First-principles data

PBEsol ΔSCF on r²SCAN+rVV10 geometries gives a surface Y atom (bonded to 5 O, and to O of the adsorbate; 1.0 Å below the adsorbate-free surface's top heavy atom) beside intact adsorbed MoO2Cl2 on clean bixbyite Y2O3(111) surface (adsorbed at a surface density of 0.52 × 10¹⁴ per cm²) (remark: its lab check passed, but had no case like this; partly dissociated, with a bond stretched by over 18%; its calibration, in a metal, may not carry over; at best metastable, as a reacted form is lower; less sure for a transition metal in a compound) a core-level Y 3d5/2 binding energy (from the vacuum level of the adsorbate-free surface, calibrated to one measured line) of 161.11 eV. r2SCAN predicts that vacancy-mediated migration of Ta in dinickel silicide in No. 62 (Ni-substitutional, in a pair with V_Ni, axes chosen so that c > a > b) (remark: not checked against measurements) has a solute-vacancy binding energy (positive if they attract) of 0.30 eV. HSE06 gives a B–Hf defect pair (B_{Si}–Hf_{Si}) in alpha-quartz silicon dioxide (charge 0, spin 1/2, about C1 symmetry, nucleus: O with 1 B at 1.49 Å and 1 Si at 1.65 Å, 2.09 Å from the atom with the most spin) a net p spin on the atom (in its PAW sphere) of 0.350 electrons. r2SCAN predicts that an In dangling bond (backed by two P and one O) with Si in place of the In near the interface of Al2O3 on In-terminated InP(001) (0.4 Å beneath interface 1 in InP, upper cation-terminated (001) InP–Al2O3 interface) (remark: one site in one model; one charge is only metastable; a nearby site is lower; a lower state of another sort isn't counted; the same calculation in HSE06 missed its lab check) has a transition level above valence band of InP (0/-1) of 2.63 eV. r2SCAN gives a Be–O defect pair (Be_{Si}–O_{i}) in 4H-carborundum (4H phase, q = -2, Si lattice site with 4 Si–C distances of 1.89–1.90 Å) (remark: such values missed their lab check) an initial-state C 1s binding-energy shift from the perfect crystal (mean over 2 atoms 3.2 Å from the defect's centre) of -0.79 eV, an initial-state Si 2p binding-energy shift from the perfect crystal (one atom 3.3 Å from the defect's centre) of -1.18 eV and an initial-state Si 2p binding-energy shift from the perfect crystal (mean over 2 atoms 3.5 Å from the defect's centre) of -0.91 eV. HSE06 gives interstitial O in hexagonal La2O3 in P-3m1 (net spin 0 μB at charge 0 and 1 μB at charge -1, in a metastable form at charge -1) (remark: one charge is never the lowest (negative U); from an extrapolated curve; such barriers missed their lab check, and real ones can be far lower) a classical capture barrier from the configuration-coordinate curves (electron capture at charge 0) of 0.12 eV and a Marcus capture barrier (electron capture at charge 0) of 0.13 eV. HSE06 predicts that C substituting for O (C_{O}) in sapphire (aluminium oxide) (net spin moment: 1 μB for charge -1, 0 μB for charge -2, metastable defect configuration for charge -1) (remark: such values missed their lab check) has a relaxation energy (charge -1, from the geometry of charge -2) of 1.39 eV, a Huang Rhys factor (charge -1, from the geometry of charge -2) of 21, an effective phonon energy (charge -1, along the -1/-2 configuration coordinate) of 59 meV, a relaxation energy (charge -2, from the geometry of charge -1) of 1.42 eV, a Huang Rhys factor (charge -2, from the geometry of charge -1) of 21 and an effective phonon energy (charge -2, along the -1/-2 configuration coordinate) of 60 meV. r2SCAN predicts that a Ga atom (bonded to 4 O; 3.72 Å from the defect) at interstitial H (charge +1; as a hydroxyl; nearest metals Ga at 2.5 Å, Ga at 2.7 Å, Ga at 2.7 Å, In at 2.7 Å and Ga at 3.3 Å) in amorphous InGaO_x (In/Ga = 1/2) (remark: not checked against measurements; a learned potential made the glass; without the cell's charged background, about 0.2 eV higher per unit of positive charge; with the core hole its sign may differ) has an initial-state Ga 1s binding-energy shift (relative to its element's mean in the defect-free film) of 0.03 eV and an initial-state Ga 1s binding-energy shift (relative to the same atom without the defect) of 0.04 eV.